DFT results

| compound | space group | case | functional | remark | result |
|---|---|---|---|---|---|
| MnSbO4 | I41md | - | r2SCAN+U | - | elastic stiffness constant C11 429 GPa; elastic stiffness constant C12 8.6 GPa; elastic stiffness constant C13 146 GPa; elastic stiffness constant C33 380 GPa; elastic stiffness constant C44 58.7 GPa; elastic stiffness constant C66 48.1 GPa |
| Mn3Zr3S8 | R-3m | - | r2SCAN+SOC | - | MAE/V 0.0062 MJ/m³; MAE 0.0038 meV per magnetic atom |
| Sc4RhPt2Ag | R-3m | - | r²SCAN | - | main component V_zz of the EFG tensor at Pt -1.65 ×10²¹ V/m²; electric field gradient asymmetry η at the platinum nucleus 0.00 |
| Y3Pt2Si3 | Cmcm | - | r²SCAN | - | main component V_zz of the EFG tensor at Pt 23.8 ×10²¹ V/m²; electric field gradient asymmetry η at the platinum nucleus 0.25 |
| Mg4IrPd3 | P4/mmm | - | r²SCAN | - | main component V_zz of the EFG tensor at Ir 7.81 ×10²¹ V/m²; electric field gradient asymmetry η at the iridium nucleus 0.00; magnitude of the Ir quadrupole coupling constant 154 MHz; highest Ir NQR frequency 77.1 MHz |
| LaFe5Ga7 | Imm2 | - | r2SCAN+SOC | - | MAE/V 0.094 MJ/m³; MAE 0.023 meV per magnetic atom |
| Sr2NiCuN | P4/mmm | - | r²SCAN | - | A^U 0.80 |
| Sc2MgZr5 | Amm2 | - | r²SCAN | - | Curie transition temperature 20 K; mean-field estimate of the ordering temperature 30 K; Weiss constant θ 30 K; spin wave (SW) bandwidth W_SW 57 meV |
| CoFeRh4S8 | F-43m | neutral rhodium monovacancy, Rh-rich | r²SCAN | ends as Co on Rh's site beside a vacancy of Co | defect formation enthalpy ΔH_f 1.6 eV |
| Ba3Pt2Bi4 | C2/m | - | r2SCAN+rVV10 | - | main component V_zz of the EFG tensor at Pt -18.9 ×10²¹ V/m²; electric field gradient asymmetry η at the platinum nucleus 0.86 |
| BiScTe3 | R3m | gadolinium-on-bismuth substitution, at the allowed chemical potentials that minimize its formation energy | r2SCAN+rVV10 with HSE06 band edges | - | midgap formation energy 0.28 eV |
| Cs2KZrF6 | R-3 | - | r2SCAN shifted to the HSE06 gap | - | direct absorption onset at α = 10 μm⁻¹ 4.37 eV |